Simulation summary

[PBE] CoNiB (Ima2): length of lattice vector a = 4.209 Å, b = 4.974 Å, unit cell dimension c = 4.978 Å, density = 8.187 g/cm³, mean NN distance = 2.116 Å, shortest Ni–neighbor distance in the first coordination shell = 2.126 Å
[LDA] Hf1 O8 Si2 Zr1 (P2): average electron effective mass = 0.94 m0
[optB88-vdW] Ge6 Nb1 Ta2 (C222): mean density of states in a window of roughly ±0.2 eV centred on EF = 0.384 states/eV per atom
[MACE-MPA-0 (machine-learned potential)] Au2 Pb1 Sn2 Zn1 (R3m): bulk elastic modulus = 50 GPa
[r2SCAN] O3 Si1 Zn1 (Ibam), input symmetry Ibam, SG 72: calculated minimum direct energy gap = 4.141 eV
[PBEsol] calcite-type AlBO3 (R-3c): static dielectric constant = 8.5
[GFN1-xTB (tight binding)] C1 Ge7 Si6 Sn2 (P3m1) (remark: without LO-TO splitting): ω_max(Γ) = 685 cm-1
[HSE06@PBE] Cs2AuAlCl6 (Pmn21), at 4 GPa: calculated band gap = 3.32 eV
[PET-MAD-S 1.6 (machine-learned potential)] Ba2 Cl4 I2 Mg1 (I4/mmm), at p = 2 GPa: mean atomic volume = 34.5 Å³ per atom
[HSE06] F2 O1 Sn2 (C2/m), -1.6% (100) biaxial strain: calculated band gap = 3.16 eV
[PBEsol] Hf1 O8 Si1 Zr2 (Amm2): average electron effective mass = 0.78 m0
[PBEsol] NiTi2 (Fm-3m): enthalpy of formation = 0.06 eV per atom; vs observed: NiTi2 (Fd-3m): formation enthalpy = -83.68 kJ/mol (298 K)